First-principles data

DFT-PBEsol gives rhombohedral HfCuO3 (R-3) a formation enthalpy of -2.23 eV per atom. DFT-HSE06 gives orthorhombic Sn5C4O (Immm) (under biaxial strain of +3% in the (001) plane, other dimensions fixed) a mean density of states in a window of roughly ±0.2 eV centred on EF of 0.135 states/eV per atom, an E_strained − E_unstrained of 28.13 meV per atom and an average in-plane stress (σxx + σyy)/2 (tensile > 0) of 10.17 GPa.